Calculations on a pair made of substitutional Zr on the Hf site and substitutional Ti on the Hf site in baddeleyite-type HfO2 (charge -2, spin 1, about C1 symmetry) with HSE06 yield a net spin on all the Hf atoms of 0.10 electrons, a net spin on all the O atoms of 0.27 electrons, a net spin on all the Ti atoms of 1.61 electrons and a net spin on all the Zr atoms of 0.02 electrons.